DFT results

ordered Mg0.125Zn0.875Se in F-43m, carbon interstitial, ordered alloy by r²SCAN with HSE06 band edges (remark: a lower state may be missing; such peaks were too low in GaN) → vertical emission energy for radiative electron capture by the +1 state 1.07 eV
α-Al2O3 in R-3c, C on O's site next to Ge on Al's site, charge 0, spin 1/2, about C1 symmetry, nucleus: C with 1 Ge at 1.83 Å and 3 Al at 1.91 to 2.03 Å, part of the defect and with the most spin by DD-PBE0 on HSE06 geometries → carbon-13 contact hyperfine coupling 46.7 MHz, b(¹³C) (where A∥ = a + 2b) 67.2 MHz, ∫(ρ↑ − ρ↓) dV over the atom's Voronoi cell 0.749 electrons
bare wurtzite ZnO(10-10), ordered monolayer of the sulfonic acid C18H38O3S (R-SO3H → RSO3* + H*, R = octadecyl, H* on a surface anion), 2.39 molecules per nm², 2 per cell by optB88-vdW on rev-vdW-DF2 geometries (remark: not checked against measurements) → ΔE_rxn per molecule (vs uncoated surface + gas, negative if favourable) -4.82 eV
amorphous indium-gallium oxide (2:1 In:Ga), O atom (bonded to 4 In; 3.27 Å from the defect) at interstitial H (charge -1; as a hydroxyl; nearest metals Ga at 2.6 Å, In at 2.7 Å, In at 2.7 Å, In at 2.8 Å and Ga at 3.0 Å) by HSE06 on r²SCAN geometries (remark: such values missed their lab check; a learned potential made the glass; it may ionize in a larger cell; metals trap two of the electrons, and in HSE06 such forms are almost never as stable as charge +1) → C_Q (e²qQ/h) of ¹⁷O -2.45 MHz
bixbyite In2O3 in Ia-3, Gd on In's site, C2-symmetric In site, neutral by r²SCAN + T-matrix and Boltzmann transport (remark: this method missed its lab check) → k_L (300 K, defect conc. 1e17 cm⁻³) 13.4 W m⁻¹ K⁻¹, κ_ph (T = 300 K, n_def = 1 × 10¹⁸ cm⁻³) 13.4 W m⁻¹ K⁻¹, lattice thermal conductivity at room temperature for a defect concentration of 1 × 10¹⁹ cm⁻³ 13.3 W m⁻¹ K⁻¹, k_ph (300 K, defect conc. 1e20 cm⁻³) 12.7 W m⁻¹ K⁻¹, lattice thermal conductivity at room temperature for a defect concentration of 1 × 10²¹ cm⁻³ 9.88 W m⁻¹ K⁻¹
amorphous HfAl2O5 with one added Al atom, E_F at midgap by PBEsol on r²SCAN geometries (remark: not checked against measurements; a learned potential made the glass) → preferred charge state 3 e
HfZrO4 in Pc, Cr on Hf's site, polar orthorhombic phase, Hf and Zr in alternate (001) planes, charge 0, spin 1, about C1 symmetry, nucleus: Hf with 7 O at 2.03 to 2.40 Å, 3.48 Å from the atom with the most spin by r²SCAN on HSE06 geometries (remark: hardly checked against measurements for such a metal; the isotropic part lacks core polarization) → Hf-177 isotropic HFCC 1.53 MHz, ¹⁷⁷Hf dipolar HFC A_dip (A∥ = A_iso + 2A_dip) 0.14 MHz
interstitial H near the Si3N4/GaN(1-100) interface, 0.0 Å into the GaN from interface 2, bonded to 1 N at charge +1, bonded to 1 Si at charge -1, Fermi level at the VBM of GaN, against H2 molecules by DFT-HSE06 (remark: one site in one model; its depth differs with its charge; not checked against measurements) → formation energy (q = +1) -2.70 eV, formation energy (q = -1) 4.26 eV
HfO2 (amorphous, surface OH: 6.7 nm⁻²), band of the O-H stretch of weakly hydrogen-bonded OH bonded to two Hf (one mode per cell) at the reacting site after the step O-H* + SiMe3(NMe2) → O-SiMe3* + HNMe2, 1.2 nm² supercell by r²SCAN+rVV10 (remark: one small patch, and a learned potential made the glass; the product may have lower forms) → bond length averaged over the stretching bonds 0.961 Å, longitudinal Cartesian force constant between the bonded atoms 49.5 eV/Å², H-bond length d(H···C) 2.45 Å
polar orthorhombic (Pca21) HfO2 with Lu on 6.25% of the cation sites and compensating vacancies on 1.56% of the O sites, (001) film at +2% biaxial strain, one quasi-random Hf30Lu2O63 cell by DFT (LDA) (remark: not checked against measurements) → direction-averaged clamped-strain static permittivity 22.8, film k value (static, out-of-plane, fixed strain) 22.6, ε_∞ (mean) 5.09, static relative permittivity ε_r along the long axis a at constant strain 20.2, static dielectric tensor component ε_22 at constant strain 25.6, ε_cc(0) at fixed strain, c being the polar axis 22.6
Al2O3 on Al0.25Ga0.75N(0001), N atom (bonded to 1 Al at 1.90 Å and 3 Ga at 1.96 to 1.97 Å; 3.5 Å from the defect's centre; 3.5 Å into the Al0.25Ga0.75N from the interface at the N face (000-1) of Al0.25Ga0.75N) at an N dangling bond (backed by three Ga) with S in place of the N (charge 0; 0.5 Å into the Al0.25Ga0.75N from the interface at the N face (000-1) of Al0.25Ga0.75N) in a stack by PBEsol ΔSCF on HSE06 geometries (remark: atoms' shifts narrowly missed their lab check; one small model of the interface; the glass has partly ordered) → N 1s chemical shift relative to the same atom in the absence of the defect 0.08 eV, contribution of initial-state effects to the nitrogen 1s XPS shift compared with the same atom without the defect 0.13 eV, final-state contribution to the N 1s core-level shift relative to the same atom without the defect -0.05 eV
Ir(111) (clean), band of the Ir-F stretch of F bonded to Ir (one mode per cell) at the reacting site before the step F* + SiF3* → SiF4 (earlier: SiF4 dissociates at its bond to F), 1.0 nm² supercell by r²SCAN+rVV10 → bond length averaged over the stretching bonds 1.956 Å, longitudinal Cartesian force constant between the bonded atoms 16.8 eV/Å²
hydroxylated α-cristobalite SiO2(101) (single silanols, 4.9 OH/nm²), band of the Si-O stretch of OH bonded to Si (2 modes per cell) at the reacting site after the step O-MoCl4* + H2O → O-MoCl3(OH)* + HCl (earlier: MoCl5 binds at O-H and loses Cl as HCl), 1.6 nm² supercell by r²SCAN+rVV10 (remark: the product may have lower forms) → bond length averaged over the stretching bonds 1.631 Å, longitudinal Cartesian force constant between the bonded atoms 25.5 eV/Å², weight of the assigned motion in the band 70 %
amorphous Si40C44H60 (SiC:H, [H] = 42 at.%), reaction Si-CH3 + HBr → Si-Br + CH4 of one molecule with one Si-CH3 bond, reacting bond Si–C, d = 1.87 Å, one site picked for a low TS, attacked Si: 1 H, 3 C neighbours, leaving C: 3 H, 1 Si neighbours at 107°, 112°, 114° to the bond by rev-vdW-DF2 on r²SCAN+rVV10 geometries (remark: not checked against measurements; the glass is a bond-switching model) → initial-state energy (molecule next to the bond) referenced to the free gas and the bare glass 0.11 eV
SrTiO3 in the perovskite structure with 2 Na and 2 Ta substituting for Sr and Ti, respectively, per 8 f.u., one quasi-random cell, stress-free, space group Cm, pseudocubic axes a ≤ b ≤ c, single domain at 0 K and fixed strain by r²SCAN+rVV10 with PBEsol's Born charges and ε∞ (remark: this method missed its lab check; the field probably drives it into or near another form; the cell is polar, so this may be a frozen ferroelectric's response; omits the quantum motion that keeps real SrTiO3 non-polar) → dielectric constant along c between fields of ±1 MV/cm 187, field-induced polarization at 1 MV/cm along c (stiffer field polarity) 7.37 μC/cm², energy storage density at 1 MV/cm in the stiffer direction along the c axis 3.42 J/cm³
rock salt-type GaN:Ca,Nb (16.7% Ca, 8.33% Nb, relative to all cations), σ = 0, single SQS configuration, Ga36Ca8Nb4N48 by DFT (LDA) (remark: not checked against measurements) → a 4.382 Å
adsorbed SiH3N(CH3)2 on the silicon-terminated (111) surface of NiSi2 already bearing 1.7 PF3 per square nanometer, 1.15 nm² surface supercell by rev-vdW-DF2 (remark: an adsorbed state may be short-lived) → net Bader charge of the adsorbate -0.02 e, Δφ on adsorption -0.23 eV, largest harmonic frequency of the adsorbed species 3057 1/cm
amorphous Ga-Zn oxide (Ga:Zn = 1:1), O atom (bonded to 1 Ga and 2 Zn; 3.82 Å from the defect) at interstitial H (charge -1; as a hydroxyl; nearest metals Ga at 2.5 Å, Zn at 2.6 Å, Zn at 2.7 Å, Ga at 2.7 Å and Ga at 3.6 Å) by LAK on r²SCAN geometries (remark: such values missed their lab check; a learned potential made the glass; metals trap two of the electrons; includes a lasting rearrangement of the glass; the sign means little, as η is near 1) → C_Q (e²qQ/h) of ¹⁷O -3.53 MHz
substoichiometric polar Pca2_1 HfO2 with uncompensated oxygen vacancies occupying 3.12% of the O sublattice, film normal (111), 0% biaxial strain, Hf32O62 supercell, collective polarization reversal by polar-spacer layer role swap by DFT-r2SCAN (remark: the same calculation in r2SCAN+rVV10 missed its lab check; another path to the same state is lower; real films switch at far lower fields) → intrinsic coercive field from max. dE/dP along the path, forward switching 15.5 MV/cm, intrinsic coercive field from max. dE/dP along the path, backward switching 12.3 MV/cm
zinc blende ZnSe in F-43m, substitutional copper on the zinc site, lowest-energy configuration for each charge state by DFT-HSE06 (remark: not checked against measurements) → relaxation volume in charge state 0 -3.3 Å³, lower bound over defect orientations of the formation energy change per unit tensile biaxial strain in the (001) plane, defect charge 0 -34 meV/%, maximum dE_f/dε over defect orientations for biaxial tensile strain in the (001) plane, charge state 0 33 meV/%, lowest slope of formation energy vs. tensile strain among defect orientations, uniaxial stress along [110], charge 0 -17 meV/%, strain sensitivity of the defect formation energy under [110] uniaxial tensile stress, signed maximum over orientations (q = 0) 17 meV/%
zinc blende gallium arsenide, boron interstitial, charge state -1 by PBEsol (partly with r²SCAN force constants) + T-matrix (remark: not checked against measurements; the defect's scattering is probably a little low; a charged defect's resonance can depend on the cell's size; from a small supercell, whose images affect the defect strongly) → lowest phonon scattering resonance frequency (sharp or broad) from phase-shift analysis 1.3 THz
atomic Ir adsorbed on Al/Ir-terminated IrAl(110) precovered with 3.9 I per nm², 1.02 nm² surface supercell by optB88-vdW//rev-vdW-DF2 (remark: the same calculation in rev-vdW-DF2 missed its lab check on clean surfaces) → formation energy relative to the Ir bulk phase 1.26 eV, ΔΔE_ads vs. clean surface (positive = weaker binding) -0.29 eV
clean (100)-oriented MgO surface, C atom (bonded to O and Co; one of 2 alike) of intact adsorbed CoCp(CO)2, areal coverage of 0.71 per square nanometer by HSE06 ΔSCF on r²SCAN+rVV10 geometries (remark: its lab check passed, but had no case like this; less sure, as electrons probably drifted into a level that the hole pulls down) → C 1s binding energy (referenced to the vacuum level of the adsorbate-free surface, calibrated to one measured line) 292.89 eV
amorphous In-Ga-Zn oxide (In:Ga:Zn = 1:2:1), O atom (bonded to 2 Ga and 1 Zn; 3.34 Å from the defect) at interstitial H (charge -1; as H on metal; nearest metals In at 1.7 Å, Ga at 2.5 Å, Ga at 3.1 Å, Ga at 3.1 Å and In at 3.2 Å) by DFT-r2SCAN (remark: not checked against measurements; a learned potential made the glass; usually not the lowest form at this charge; without the cell's charged background, about 0.2 eV higher per unit of positive charge; with the core hole its sign may differ) → initial-state O 1s binding energy relative to the average for oxygen in the defect-free film 0.20 eV, initial-state chemical shift of the O 1s XPS binding energy from the same atom's defect-free value 0.06 eV
Cl adatom on Si-terminated Mo3Si(110) at an Si precoverage of 17.7 nm⁻², 1.35 nm² surface supercell by rev-vdW-DF2 (remark: this method missed its lab check on clean surfaces; the search may have missed a lower arrangement of the layer) → adsorption energy (negative values indicate binding) -3.58 eV, ΔΔE_ads vs. clean surface (positive = weaker binding) -0.24 eV
reaction 1/2 Pt(s) + PtF6(g) → 3/2 PtF4(s) by rev-vdW-DF2 (remark: this method missed its lab check, putting depositions too far uphill) → ΔE_el for the reaction -2.08 eV, Gibbs free energy change at 200 °C for gaseous reactants and products each at 1 bar -0.97 eV, Gibbs free energy change at 300 °C for gaseous reactants and products each at 1 bar -0.75 eV, Gibbs free energy change at 400 °C for gaseous reactants and products each at 1 bar -0.54 eV
zinc blende gallium phosphide in F-43m, chromium diffusing interstitially, path: the lowest for long-range travel, charge +1 by DFT-r2SCAN (remark: not checked against measurements) → migration energy 0.74 eV, migration volume (positive if pressure raises the barrier) 5.6 Å³, dE_m/dε for in-plane biaxial strain, (001) plane (ε > 0 in tension) -35 meV/%, min. dE_m/dε over orientations (uniaxial stress ∥ [110], tensile ε > 0) -31 meV/%, highest change in migration barrier per unit tensile strain over all orientations, uniaxial stress along [110] -3 meV/%
reaction ScI3* + Si* → ScI2* + SiI* on Sc/Si-terminated ScSi(010) (axes c < a < b) by RPBE//rev-vdW-DF2 (remark: no saddle, and the path may rise further) → top of the proposed energy profile, referenced to the individually adsorbed reactants 1.82 eV
gas-phase ion-pair formation e⁻ + CrCp(CO)2(NO) → Cr(CO)2(NO)⁺ + Cp⁻ + e⁻ by ωB97M-V//ωB97X-D3(BJ) (remark: not checked against measurements; far from the other functionals; the double hybrid and the other functionals disagree; a ground state's spin is unsure; spin-contaminated) → minimum energy thermochemically required for the reaction at 0 K 9.11 eV
Ge vacancy with added 2 H near the interface of pseudomorphic Si0.5Ge0.5 on Si(001), 3.5 Å from interface 1 on the Si0.5Ge0.5 side by DFT-HSE06 (remark: one site in one model; not checked against measurements) → binding energy (positive if bound) relative to 2 separate atoms of interstitial H 8.1 Å into the Si0.5Ge0.5 (Fermi level at mid-gap of Si0.5Ge0.5) 4.22 eV, binding energy (positive if bound) relative to 2 separate atoms of interstitial H 8.1 Å into the Si0.5Ge0.5 (Fermi level at the CBM of Si0.5Ge0.5) 3.09 eV
reaction Mo(PhMe)2(g) + 20/3 (CH3)2NNH2(g) → Mo(s) + 20/3 CH3NCH2(g) + 20/3 HCN(g) + 22/3 CH4(g) by ωB97M(2) with measured sublimation enthalpies (remark: the same calculation in ωB97M-V missed its lab check) → reaction enthalpy ΔH at T = 298 K 1.49 eV
Ti(0001) (clean surface), O atom (in C2H3O; bonded to C, and to 3 Ti of the surface) of reacted acetic acid (split into C2H3O (on Ti) and OH (on Ti)), areal coverage of 0.84 per square nanometer by PBEsol ΔSCF on r²SCAN+rVV10 geometries (remark: not checked against measurements; other products may be lower) → O 1s binding energy shift relative to O bonded to C in gas-phase AcOH (work function of the adsorbate-free surface added) -1.39 eV